cubic Al1 Ir1 Ni1 Zr1 (space group F4̄3m), Zn dopant on an Al site, 1 out of 8 / PET-OMat-S (machine-learned potential) / substitution energy 0.80 eV